Calculated properties

When Na6MoN4 in P63mc is calculated with r²SCAN, the mean Bader charge on sodium atoms is 0.82 e, the mean Bader charge on molybdenum atoms is 2.01 e and the mean Bader charge on nitrogen atoms is -1.73 e.
We ran r²SCAN on Bi₃LiO₄Br₂ in Amm2 and found that its mean Bader charge on lithium atoms is 0.92 e, its mean Bader charge on bismuth atoms is 1.87 e, its mean Bader charge on oxygen atoms is -1.27 e and its mean Bader charge on bromine atoms is -0.72 e.
When MoVAs₂ in Pmc2₁ is calculated with r²SCAN, the mean Bader charge on vanadium atoms is 1.10 e, the mean Bader charge on molybdenum atoms is 0.67 e and the mean Bader charge on arsenic atoms is -0.89 e.
We ran r²SCAN on AuPd₃Y₂Ge₄ in P4̄m2 and found that its mean Bader charge on yttrium atoms is 1.79 e, its mean Bader charge on palladium atoms is -0.85 e, its mean Bader charge on gold atoms is -0.84 e and its mean Bader charge on germanium atoms is -0.05 e.
We ran r²SCAN on Cu₂SbSe₄ in P4̄2m and found that its mean Bader charge on copper atoms is 0.46 e, its mean Bader charge on antimony atoms is 1.11 e and its mean Bader charge on selenium atoms is -0.51 e.
When Y2Rh4Ge3Sb in P-4m2 is calculated with r²SCAN, the mean Bader charge on yttrium atoms is 1.80 e, the mean Bader charge on rhodium atoms is -0.94 e, the mean Bader charge on germanium atoms is -0.01 e and the mean Bader charge on antimony atoms is 0.20 e.
We ran r²SCAN on CoSc₂Ge₂ in C2/m and found that its mean Bader charge on scandium atoms is 1.52 e, its mean Bader charge on cobalt atoms is -0.59 e and its mean Bader charge on germanium atoms is -1.23 e.
We ran r²SCAN on Sn₄Ga₃CuBa₂ in P4̄m2 and found that its mean Bader charge on barium atoms is 1.27 e, its mean Bader charge on copper atoms is -0.32 e, its mean Bader charge on gallium atoms is -0.24 e and its mean Bader charge on tin atoms is -0.38 e.
We ran r²SCAN+U on V₃AlO₆ in C2 and found that its mean Bader charge on aluminum atoms is 2.57 e, its mean Bader charge on vanadium atoms is 1.91 e and its mean Bader charge on oxygen atoms is -1.38 e.
We ran r²SCAN+rVV10 on Hg₂TeO₄ in C2/c and found that its mean Bader charge on mercury atoms is 0.64 e, its mean Bader charge on tellurium atoms is 3.36 e and its mean Bader charge on oxygen atoms is -1.16 e.
When Cu₂TaHfSi₄ in P4mm is calculated with r²SCAN, the mean Bader charge on hafnium atoms is 1.48 e, the mean Bader charge on tantalum atoms is 1.09 e, the mean Bader charge on copper atoms is -0.23 e and the mean Bader charge on silicon atoms is -0.53 e.
When La2AlSi in Pmc21 is calculated with r²SCAN, the mean Bader charge on lanthanum atoms is 1.20 e, the mean Bader charge on aluminum atoms is -0.25 e and the mean Bader charge on silicon atoms is -2.16 e.
We ran r²SCAN+rVV10 on MnBi₄S₇ in C2/m and found that its mean Bader charge on bismuth atoms is 1.37 e, its mean Bader charge on manganese atoms is 1.28 e and its mean Bader charge on sulfur atoms is -0.97 e.
When Ga₂Y₇Te₂ in Imm2 is calculated with r²SCAN, the mean Bader charge on yttrium atoms is 1.23 e, the mean Bader charge on gallium atoms is -2.59 e and the mean Bader charge on tellurium atoms is -1.73 e.
When Li2CdSnSe4 in Pna21 is calculated with r²SCAN+rVV10, the mean Bader charge on lithium atoms is 0.88 e, the mean Bader charge on cadmium atoms is 0.81 e, the mean Bader charge on tin atoms is 1.33 e and the mean Bader charge on selenium atoms is -0.98 e.
We ran r²SCAN on Ag₂Pd₃Mg in Cmmm and found that its mean Bader charge on magnesium atoms is 1.59 e, its mean Bader charge on palladium atoms is -0.55 e and its mean Bader charge on silver atoms is 0.03 e.